Calculated properties

Crystal; Symmetry; System; Theory; Theoretical widest gap near the Fermi level [eV]; Theoretical gap between filled and empty levels [eV]; measured
In2Al3PAs4; R3m; Mg substituting for In (site 2 of 2), 1 in 8; HSE06; 1.325; 0.000; -
Ga3SiCN3; Pm, monoclinic; -; LAK; 3.488; 3.488; -
Cs2NaInBr6; Fm-3m; -; mBEEF; 2.593; 2.593; -
SnSe2; -; Bi incorporated on the Se sublattice in a sheet, 1 in 24; PBEsol; 0.300; 0.000; -
Cd4SSe3; P3m1, trigonal; Hg incorporated on the Cd sublattice (site 3 of 8), 1 in 24; DD-r²SCANH; 1.869; 1.869; -
InGa3As4; Pm; -; HSE06; 0.769; 0.769; In0.25Ga0.75As (alloy, F-43m): band gap = 1.18 eV (film, strained on GaAs, optical measurement)
ZrICl; C2/m, monoclinic; -; r²SCAN+rVV10; 0.642; 0.642; -
ZnCdMg2Te4; Cm, monoclinic; neutral antisite Cd on the Zn sublattice, 32-atom cell; HSE06@PBE; 2.169; 2.169; -
GaSc6N7; I4/mmm, tetragonal; -; DSH; 1.268; 1.268; -
GeSi5; Amm2; C substituting for Ge, 1 in 12; HSE06; 0.948; 0.948; -
Ga5Al2As7; Imm2; Si substituting for Ga (site 3 of 3), 1 in 10; HSE06; 1.368; 0.000; -
Sn2Hf2S5Se3; Pm, monoclinic; -; r2SCAN; 0.877; 0.877; -